crystal	symmetry	system	method	remark	electron effective mass m* [m_0]
AuInGeSe2S2	#5	+0.8% [100] uniaxial strain	mTASK	-	0.22
K2CuAuI6	#139	-	EV93	-	0.32
Sr5N2SeS	#8	-	HLE17	-	0.36
C6H10Br2N2Pt	#14	external pressure of 4 GPa	r2SCAN+D3(BJ)	doubtful: the cell isn't fully relaxed	7.31
SiH8	#119	-	GLLB-SC	doubtful	1.19
LuTaN2O	#14	-	DFT-r2SCAN	-	0.76
AgYF4	#123	-	vdW-DF-C09	-	0.54
pyrite-type platinum pernitride	-	+1% [001] uniaxial strain	DFT-HSE06	doubtful	0.63